We ran HSE06 hybrid DFT on the point defect P_Hf in zircon-type HfSiO4 (remark: the host's gap may be too narrow; this method missed its lab check) and found that its E(+/-) - E_VBM is 2.80 eV and its E_CBM - E(+/-) is 4.41 eV.